Computed values

ZnSc2O4 (space group Fd-3m), N on O's site
functional: r²SCAN, against HSE06's band edges
donor level below the CBM: 3.39 eV
acceptor level above the VBM: 2.07 eV
deepest defect energy level (above the VBM or below the CBM, whichever is closer): 2.07 eV

ordered In0.75Al1.25O3 (space group Ia-3d), H at an interstitial site (H_i)
functional: a hydrogen-like model (on r²SCAN's band mass)
remark: a hydrogen-like estimate
donor level below the CBM: 0.03 eV
deepest defect energy level (above the VBM or below the CBM, whichever is closer): 0.03 eV

B5CK (space group P31), H at an interstitial site (H_i)
functional: r²SCAN+rVV10, against HSE06's band edges
donor level below the CBM: 0.29 eV
acceptor level above the VBM: 1.95 eV
deepest defect energy level (above the VBM or below the CBM, whichever is closer): 0.29 eV

alpha-CaO3Si (space group C2/c), Cl at an interstitial site (Cl_i)
functional: r²SCAN, against HSE06's band edges
donor level below the CBM: 5.14 eV
deepest defect energy level (above the VBM or below the CBM, whichever is closer): 1.75 eV
acceptor level above the VBM: 1.75 eV

ordered Ga0.75Al0.25N (space group Cmc21), C-for-N substitution (C_N)
functional: r²SCAN+rVV10, against HSE06's band edges
donor level below the CBM: 3.26 eV
acceptor level above the VBM: 1.19 eV
deepest defect energy level (above the VBM or below the CBM, whichever is closer): 1.19 eV
acceptor-related emission peak energy: 2.14 eV
classical capture barrier: 2.46 eV

Sr2HfO4 (space group Pbca), interstitial Ni
functional: r²SCAN, against HSE06's band edges
donor level below the CBM: 2.29 eV
deepest defect energy level (above the VBM or below the CBM, whichever is closer): 2.37 eV

orthorhombic SrSnO3 (space group Pnma), interstitial H
functional: a hydrogen-like model (on r²SCAN's band mass)
remark: a hydrogen-like estimate
donor level below the CBM: 0.02 eV
deepest defect energy level (above the VBM or below the CBM, whichever is closer): 0.02 eV

MgHg3Se4 (space group P-43m), Tc on Hg's site
functional: a hydrogen-like model (on r²SCAN+rVV10's band mass)
remark: a hydrogen-like estimate
donor level below the CBM: 0.00 eV

Al3N4Y (space group Pmc21), Be-for-Al substitution (Be_Al)
functional: r²SCAN, against HSE06's band edges
donor level below the CBM: 2.69 eV
acceptor level above the VBM: 1.40 eV
deepest defect energy level (above the VBM or below the CBM, whichever is closer): 1.40 eV

SSe2 (space group C2), H at an interstitial site (H_i)
functional: r²SCAN+rVV10, against HSE06's band edges
remark: relaxed again to a volume 9% smaller than its try's
donor level below the CBM: 1.47 eV
acceptor level above the VBM: 1.13 eV
deepest defect energy level (above the VBM or below the CBM, whichever is closer): 0.92 eV
formation energy of H_i⁺ at the VBM: 0.78 eV

Cd3I4Te (space group I-4m2), H at an interstitial site (H_i)
functional: r²SCAN+rVV10, against HSE06's band edges
donor level below the CBM: 1.09 eV
acceptor level above the VBM: 1.51 eV
deepest defect energy level (above the VBM or below the CBM, whichever is closer): 1.09 eV
formation energy of H_i⁺ at the VBM: 0.61 eV

Al2InSb3 (space group Cmc21), H at an interstitial site (H_i)
functional: r²SCAN, against HSE06's band edges
donor level below the CBM: 0.85 eV
acceptor level above the VBM: 0.47 eV
deepest defect energy level (above the VBM or below the CBM, whichever is closer): 0.47 eV
formation energy of H_i⁺ at the VBM: 1.45 eV

CaPo (space group Fm-3m), interstitial H
functional: r²SCAN, against HSE06's band edges
donor level below the CBM: 1.27 eV
acceptor level above the VBM: 0.85 eV
deepest defect energy level (above the VBM or below the CBM, whichever is closer): 0.85 eV
formation energy of H_i⁺ at the VBM: 1.35 eV

HfZrBr8 (space group P2), Se on Br's site
functional: r²SCAN+rVV10, against HSE06's band edges
donor level below the CBM: 2.94 eV
acceptor level above the VBM: 1.64 eV
deepest defect energy level (above the VBM or below the CBM, whichever is closer): 1.64 eV
acceptor-related emission peak energy: 1.34 eV
classical capture barrier: 0.53 eV

Cu2Se3Si (space group Cmc21), H at an interstitial site (H_i)
functional: r²SCAN+rVV10, against HSE06's band edges
donor level below the CBM: 1.28 eV
acceptor level above the VBM: 0.47 eV
deepest defect energy level (above the VBM or below the CBM, whichever is closer): 0.47 eV

AlCa4O8Ta (space group P21/c), Cu at an interstitial site (Cu_i)
functional: r²SCAN, against HSE06's band edges
donor level below the CBM: 1.07 eV
acceptor level above the VBM: 4.18 eV
deepest defect energy level (above the VBM or below the CBM, whichever is closer): 1.45 eV

LiWO2 (space group P-1), interstitial H
functional: r²SCAN, against HSE06's band edges
donor level below the CBM: 0.80 eV
acceptor level above the VBM: 0.80 eV
deepest defect energy level (above the VBM or below the CBM, whichever is closer): 0.80 eV
formation energy of H_i⁺ at the VBM: 2.38 eV

BeC2MgSi (space group P3m1), H at an interstitial site (H_i)
functional: r²SCAN, against HSE06's band edges
donor level below the CBM: 0.57 eV
acceptor level above the VBM: 1.62 eV
deepest defect energy level (above the VBM or below the CBM, whichever is closer): 0.57 eV
formation energy of H_i⁺ at the VBM: 0.83 eV

β-Ga2O3 (space group C2/m), H at an interstitial site (H_i)
functional: a hydrogen-like model (on r²SCAN's band mass)
remark: a hydrogen-like estimate
donor level below the CBM: 0.03 eV
deepest defect energy level (above the VBM or below the CBM, whichever is closer): 0.03 eV

Bi2O7Si2 (space group C2/m), H at an interstitial site (H_i)
functional: r²SCAN, against HSE06's band edges
donor level below the CBM: 0.86 eV
deepest defect energy level (above the VBM or below the CBM, whichever is closer): 0.86 eV
acceptor level above the VBM: 2.62 eV
formation energy of H_i⁺ at the VBM relative to H2 gas: -1.52 eV

CF-type Al2CaO4, Ag at an interstitial site (Ag_i)
functional: r²SCAN, against HSE06's band edges
donor level below the CBM: 1.22 eV
acceptor level above the VBM: 5.53 eV
deepest defect energy level (above the VBM or below the CBM, whichever is closer): 1.81 eV

Li2Sn2Te3 (space group P-3m1), H at an interstitial site (H_i)
functional: r²SCAN, against HSE06's band edges
donor level below the CBM: 0.72 eV
acceptor level above the VBM: 0.32 eV
deepest defect energy level (above the VBM or below the CBM, whichever is closer): 0.32 eV
formation energy of H_i⁺ at the VBM: 1.39 eV

AlCu2GaTe4 (space group I-4), H at an interstitial site (H_i)
functional: r²SCAN, against HSE06's band edges
donor level below the CBM: 0.94 eV
acceptor level above the VBM: 0.63 eV
deepest defect energy level (above the VBM or below the CBM, whichever is closer): 0.63 eV
formation energy of H_i⁺ at the VBM: 1.36 eV

Be3Te5Zn2 (space group P21), H at an interstitial site (H_i)
functional: r²SCAN, against HSE06's band edges
donor level below the CBM: 2.05 eV
deepest defect energy level (above the VBM or below the CBM, whichever is closer): 0.74 eV
acceptor level above the VBM: 0.74 eV
formation energy of H_i⁺ at the VBM: 1.39 eV